Computed values

R3m InGaZnO$_4$ with 11.1% of the Ga atoms replaced by B (1.4×10²¹ cm⁻³) (gallium and zinc occupying different crystal layers, neutral dopant superlattice, r2SCAN cell parameters of the undoped host, site symmetry m (C$_s$), SOC excluded) was studied in DFT (r2SCAN) (remark: not checked against measurements; another form is close in energy, and other methods may prefer it), where its folding-corrected conduction band slope dE/dk relative to the undoped band's, at the energy one electron per dopant would fill up to equals 0.97, its conduction-band unfolding weight at the nominal Fermi energy for one electron per impurity equals 88 %, its B contribution to the conduction band at the energy reached by filling it with one electron per dopant equals 0.8 % and its host CB weight on the substitution site before doping (at E$_F$ for one electron per dopant) equals 1.8 %.
Within HSE06 on r2SCAN geometries, P-substituted ZnSe (F-43m, 3.12% P occupancy on the Se site, 6.9×10²⁰ cm⁻³) (regularly spaced neutral dopants, constrained to the pristine r2SCAN cell, no SO coupling) (remark: not checked against measurements) is found to have a band velocity at E$_F$ normalised to the undoped value after correction for band folding by the dopant array of 0.99, an unfolded spectral weight at the Fermi level of 77 %, a P-projected weight of the band at E$_F$ of 12 % and a projection of the pristine host band onto the atom the dopant replaces, at the Fermi surface of 2.5 %.
Within LAK on r2SCAN geometries, P-doped β-Ga$_2$O$_3$ (C2/m, 8.33% of Ga sites substituted, 3.2×10²¹ cm⁻³) (dopants: neutral and periodic, site neighbors: 4 O, lattice: undoped r2SCAN, site symmetry: m, SOC: off) (remark: not checked against measurements; another form is close in energy, and other methods may prefer it) is found to have a folding-corrected conduction band slope dE/dk relative to the undoped band's, at the energy one electron per dopant would fill up to of 0.92, a conduction-band unfolding weight at the nominal Fermi energy for one electron per impurity of 81 %, a P contribution to the conduction band at the energy reached by filling it with one electron per dopant of 2.9 % and a host CB weight on the substitution site before doping (at E$_F$ for one electron per dopant) of 3.8 %.
Within LAK on r2SCAN+rVV10 geometries, 2H-WSe$_2$ (P63/mmc) substitutionally doped with germanium to 6.7×10²⁰ cm⁻³ (2.08% of the selenium sites) (bulk layered compound, periodic impurities in the neutral charge state, lattice vectors from r2SCAN+rVV10 before doping, SOC off) (remark: not checked against measurements) is found to have an unfolded valence-band group velocity relative to the undoped host at the one-hole-per-dopant Fermi level of 0.72, a spectral weight retained by the unfolded valence band at the level one hole per dopant would reach of 63 %, a Ge contribution to the valence band at the one-hole-per-dopant level of 3.1 % and an undoped-host share of the valence band on the replaced atom at the Fermi level for one hole per dopant of 0.5 %.